Computed values

We ran r²SCAN+rVV10 on a Pca2_1 HfO2(001) ferroelectric capacitor with RuAl(110) top and bottom electrodes in short circuit (8 cation planes thick, CsCl-type RuAl strained to fit the film, abrupt single-domain model, polarization counted from cubic fluorite, polarized from bottom to top, with one O moved from the film's outermost layer into the electrode at the bottom interface, one per 79 Å², neutral cell, planes counted from the interface that the polarization points away from) (remark: not checked against measurements) and found that its defect-induced band shift relative to the Fermi level in cation plane 1 is 0.05 eV, its defect-induced band shift relative to the Fermi level in cation plane 2 is -0.01 eV, its defect-induced band shift relative to the Fermi level in cation plane 3 is 0.01 eV, its defect-induced band shift relative to the Fermi level in cation plane 4 is 0.02 eV, its defect-induced band shift relative to the Fermi level in cation plane 5 is 0.02 eV and its defect-induced band shift relative to the Fermi level in cation plane 6 is 0.02 eV. We ran r²SCAN+rVV10 on a shorted parallel-plate capacitor made of (0001)-oriented WZ Al0.67Sc0.33N and (111)-oriented, titanium-terminated TiN electrodes (8 cation planes thick, ordered alloy with zigzag chains of the rarer cation, rock-salt TiN strained to fit the film, abrupt single-domain model, polarized from bottom to top, with one N vacancy in the layer of cation plane 7 from the bottom, one per 55 Å², neutral cell, planes counted from the interface that the polarization points away from) (remark: not checked against measurements; the electrode is strained by up to 5.6%) and found that its defect-induced band shift relative to the Fermi level in cation plane 1 is -0.04 eV, its defect-induced band shift relative to the Fermi level in cation plane 2 is -0.15 eV, its defect-induced band shift relative to the Fermi level in cation plane 3 is -0.27 eV, its defect-induced band shift relative to the Fermi level in cation plane 4 is -0.42 eV, its defect-induced band shift relative to the Fermi level in cation plane 5 is -0.53 eV and its defect-induced band shift relative to the Fermi level in cation plane 6 is -0.61 eV.